DFT results

a-ZrSiO₄, one Ar atom, at one cell's lowest site, centred 2.42 Å from the nearest atom of the undisturbed glass, closest contact Ar to O 2.74 Å, at rest; r2SCAN+rVV10 (remark: a learned potential made the glass); Bader charge on Ar: -0.01 e; maximum atomic displacement of the glass: 0.34 Å; ΔE_strain of the amorphous host: 0.16 eV